Computed values

Li3GaI4 in No. 139 by r²SCAN -> formation energy -1.19 eV per atom
Na2CdSnTe4 in No. 82 by MACE-MPA-0 (machine-learned potential) -> c44 7.98 GPa, isotropic Poisson ratio (VRH) 0.363, longitudinal acoustic velocity (polycrystalline average) 2.398 km/s, shear sound speed (polycrystalline) 1.113 km/s, Debye temperature (elastic) 109.7 K
Ca3Ru2Au in No. 123 by LDA -> calculated band gap 0.00 eV
Mg2NiCu in No. 225 by vdW-DF2 (remark: without LO-TO splitting) -> maximum zone-center phonon frequency (no LO-TO splitting) 283 cm⁻¹
Ta2Mo3 in No. 139, at the lattice parameters of W2Mo3 by r²SCAN -> DOS within ~0.2 eV of E_F 0.498 states/eV per atom, polarization-averaged intraband plasma energy 7.478 eV, intraband plasma frequency ω_p (E ∥ ab) 7.729 eV, intraband plasma energy for polarisation parallel to the c axis 6.948 eV, (ρλ)_avg over directions 7.516 10⁻¹⁶ Ω m², ρλ perpendicular to the c-axis 6.982 10⁻¹⁶ Ω m²
CsRbCd2P2 in No. 99 by r²SCAN -> lattice parameter along the a axis 4.542 Å, unit-cell edge length c 8.441 Å, calculated density 4.817 g/cm^3, mean nearest-neighbour distance 2.993 Å, Cd–neighbour distance averaged over the 4 closest atoms 2.735 Å
Li2CrOF5 in No. 8 by PBEsol -> V/N 11.3 Å3/atom
La2NiCu in No. 38 by PBEsol -> formation energy -0.20 eV per atom